r2SCAN+rVV10 predicts that C17H13CoN2Se2 (P-1) has a N 2p electron count per atom (filled states) of 3.5, a band center ε_2p − E_VBM of occupied N states of -4.15 eV, a H 1s electron count per atom (filled states) of 0.7, a band center ε_1s − E_VBM of occupied H states of -7.10 eV, a Co 3d electron count per atom (filled states) of 7.7 and a band center ε_3d − E_VBM of occupied Co states of -1.81 eV. r2SCAN+rVV10 gives cubic perovskite PbRbCl3 (Pm-3m) a bulk modulus B_0 of 26 GPa.